Simulation summary

crystal & system & functional & remark & CTL (+3/+2) relative to the m-HfO₂ VBM [eV] & CTL (+2/+1) relative to the m-HfO₂ VBM [eV] \\
\hline
interfacial O-vacancy–NH complex at the monoclinic HfO₂(001)/amorphous SiO₂ interface & 2.0 Å from interface 1 on the amorphous SiO₂ side & HSE06 & one site in one model; a metastable level; this method missed its lab check & 2.03 & 1.63 \\